First-principles data

r²SCAN run on Ti8O15 (space group C2/m) finished: theoretical bandgap = 0.00 eV
HSE run on Nb4SbO8(PO4)3 (space group P-4) finished: theoretical bandgap = 4.35 eV
r²SCAN run on Mn-Fe-Ga-Al compound Mn2FeGa2Al (space group Cmmm, no. 65) finished: theoretical bandgap = 0.00 eV
r²SCAN run on MgZr12CdC6Te4 (space group P-6, no. 174) finished: theoretical bandgap = 0.00 eV
HSE run on KCuZnTiSe3S (space group Ama2) finished: theoretical bandgap = 2.46 eV
HSE run on actinium magnesium hafnium sulfide Ac2MgHfS6 (space group P2_1/c, no. 14) finished: theoretical bandgap = 3.02 eV
r²SCAN run on Li2Ca6YMg2Co4MnSi8O32 (space group P1, no. 1) finished: theoretical bandgap = 0.43 eV
r²SCAN run on thallium bismuth sulfide TlBiS2 (space group C2/m, no. 12) finished: theoretical bandgap = 1.50 eV; vs experiment: TlBiS2 (R-3m): band gap = 0.4 eV
GGA-PBEsol run on AgBi2O6 (space group P42/mnm) finished: theoretical bandgap = 0.00 eV
HSE run on CeSc2In9(BO3)12 (space group P3, no. 143) finished: theoretical bandgap = 2.70 eV
HSE run on NaYSiO4 (space group Pnma, no. 62) finished: theoretical bandgap = 6.08 eV
HSE run on MoPoTe (space group P63mc) finished: theoretical bandgap = 1.03 eV
HSE run on NH4RbCd2F6 (space group Pmn2_1, no. 31) finished: theoretical bandgap = 5.36 eV
HSE run on manganosite (MnO) finished: theoretical bandgap = 2.94 eV; vs experiment: band gap = 3.6 eV (298 K)
HSE run on Al2SbAs (space group Pmn2_1, no. 31) finished: theoretical bandgap = 1.35 eV
r²SCAN+rVV10 run on LiTl5Ag4S10 (space group Pc) finished: theoretical bandgap = 0.17 eV
r²SCAN run on chromium tungsten nitride Cr2W10N13 (space group P4/mbm, no. 127) finished: theoretical bandgap = 0.00 eV
HSE06 with spin-orbit coupling run on gallium aluminum antimonide Ga3AlSb4 (space group P-43m, no. 215) finished: theoretical bandgap = 0.82 eV
DD-RSH-CAM with spin-orbit coupling run on chalcopyrite CdSnP2 (space group I-42d, no. 122) finished: theoretical bandgap = 1.21 eV; vs experiment: band gap = 1.17 eV (chalcopyrite)
HSE run on thallium yttrium zinc sulfide TlYZnS3 (space group Cmcm, no. 63) finished: theoretical bandgap = 3.12 eV
G0W0 with spin-orbit coupling run on SbSe2 (space group C2/m) finished: theoretical bandgap = 1.17 eV
HSE run on Si17O6N14 (space group P21) finished: theoretical bandgap = 2.21 eV
HSE run on strontium nickel tantalum oxide Sr2NiTaO6 (space group I4/m, no. 87) finished: theoretical bandgap = 1.10 eV
HSE run on Hf4O7(CO3) (space group P2_1, no. 4) finished: theoretical bandgap = 5.36 eV
r²SCAN run on tantalum niobium silicide TaNbSi4 (space group P6_422, no. 181) finished: theoretical bandgap = 0.00 eV
HSE run on lithium copper magnesium selenide LiCuMgSe2 (space group P3m1, no. 156) finished: theoretical bandgap = 2.12 eV
r²SCAN run on LaYRu4Si4 (space group Cmmm) finished: theoretical bandgap = 0.00 eV
r²SCAN run on sodium tantalum fluoride Na3TaF8 (space group C2/c, no. 15) finished: theoretical bandgap = 5.65 eV
HSE run on Ba5Ta2O9I2 (space group P63/mmc) finished: theoretical bandgap = 5.29 eV
HSE run on cesium zinc tin sulfide Cs2Zn3Sn2S8 (space group C2, no. 5) finished: theoretical bandgap = 2.59 eV
r²SCAN+rVV10 run on potassium tantalum selenide KTaSe2 (space group P6_3/mmc, no. 194) finished: theoretical bandgap = 0.82 eV
r²SCAN+rVV10 run on Cu3Al5As2Se6 (space group I2_13, no. 199) finished: theoretical bandgap = 1.65 eV